ferroelectric o-phase (Pca21) HfO₂ (001) layer between two grounded Ag (111) contacts, 8 cation planes thick, fcc Ag strained to fit the film, abrupt single-domain model, polarization counted from cubic fluorite, planes counted from the interface that the polarization points away from; r²SCAN+rVV10 (remark: not checked against measurements); average Bader charge of the cations in cation plane 7 2.66 e; average Bader charge of the cations in cation plane 8 2.48 e
metal-ferroelectric-metal stack of (001)-oriented Pca2_1 Hf₀.₅Zr₀.₅O₂ and Rh(001) electrodes at zero bias, cation-ordered monodomain film of 8 cation layers, fcc Rh electrodes strained to the film lattice, sharp interfaces, P relative to cubic fluorite, layer index increasing along P; r²SCAN+rVV10 (remark: not checked against measurements; the electrode is strained by up to 6.2%; an electrode reconstructed); average Bader charge of the cations in cation plane 7 2.67 e; average Bader charge of the cations in cation plane 8 2.43 e
zero-bias junction of FE Hf₀.₅Zr₀.₅O₂(001) (Pca2_1) with Ti-terminated TiN(111) on both sides, 8 cation planes thick, ordered alloy, rock-salt TiN strained to fit the film, abrupt single-domain model, polarization counted from cubic fluorite, with 1/2 O removed for each outermost cation at its top interface, polarized away from the top interface, planes counted from the interface that the polarization points away from; r²SCAN+rVV10 (remark: not checked against measurements; the film became distorted at an interface); average Bader charge of the cations in cation plane 7 2.54 e; average Bader charge of the cations in cation plane 8 1.97 e
ferroelectric o-phase (Pca21) Hf₀.₅Zr₀.₅O₂ (001) layer between two grounded Mo (110) contacts, 8 cation planes thick, ordered alloy, bcc Mo strained to fit the film, abrupt single-domain model, polarization counted from cubic fluorite, with 1/2 N added for each outermost cation at its top interface, polarized toward the top interface, planes counted from the interface that the polarization points away from; r²SCAN+rVV10 (remark: not checked against measurements); average Bader charge of the cations in cation plane 7 2.66 e; average Bader charge of the cations in cation plane 8 2.46 e
shorted metal-insulator-metal capacitor with RuAl(110) electrodes and a wurtzite GaN(0001) dielectric, 8-cation-plane slab, RuAl of CsCl type strained in plane to fit the ferroelectric, abrupt interfaces, no domain walls, counting from the interface where P points into the film; r²SCAN+rVV10 (remark: not checked against measurements; the electrode is strained by up to 7.6%); average Bader charge of the cations in cation plane 7 1.61 e; average Bader charge of the cations in cation plane 8 1.24 e
short-circuited SrRuO₃/PbTiO₃/SrRuO₃ (001) capacitor with a tetragonal P4mm film and SrO-terminated electrodes, 17 cation planes thick, ending in TiO2, cubic perovskite SrRuO3 strained to fit the film, abrupt single-domain model, with Sn in place of all the outermost cations at its top interface, polarized away from the top interface, planes counted from the interface that the polarization points away from; r²SCAN+rVV10 (remark: not checked against measurements); average Bader charge of the cations in cation plane 7 2.31 e; average Bader charge of the cations in cation plane 8 1.44 e; average Bader charge of the cations in cation plane 9 2.31 e; average Bader charge of the cations in cation plane 10 1.44 e; average Bader charge of the cations in cation plane 11 2.31 e; average Bader charge of the cations in cation plane 12 1.44 e